Computed values

amorphous InGaZnO4 of low density (4.75 g/cm³), Zn atom (bonded to 3 O; 2.38 Å from the defect) at interstitial H (charge +1; as a hydroxyl; nearest metals Zn at 2.4 Å, Ga at 2.5 Å, Zn at 2.7 Å, Zn at 3.3 Å and Zn at 3.3 Å); r²SCAN (remark: not checked against measurements; a learned potential made the glass; includes a lasting rearrangement of the glass; without the cell's charged background, about 0.2 eV higher per unit of positive charge; with the core hole its sign may differ); initial-state Zn 1s binding-energy shift (relative to its element's mean in the defect-free film): 0.76 eV; initial-state Zn 1s binding-energy shift (relative to the same atom without the defect): 0.23 eV
amorphous SiO2 film surface with an areal OH density of 4.1/nm², tricarbonyl(trimethylenemethane)ruthenium adsorbed on a full inhibitor layer of acetic acid (bound by AcOH + OH* → C2H3O2* + H2O; 3.4 per nm²), less one molecule per cell,, 1.45 nm² surface unit cell, gas-phase pressure of 10 Pa; transition-state theory on ωB97M-V//r2SCAN+rVV10 (remark: not checked against measurements; one patch of a glass that a learned potential made; the slab has a lower form; with estimated vibrations); log10 of the equilibrium fractional coverage by the intact molecule, ignoring reactions (250 °C): -7.8